First-principles data

mBEEF predicts that hexagonal EuZnGe in No. 194 has a calculated energy gap of 0.00 eV.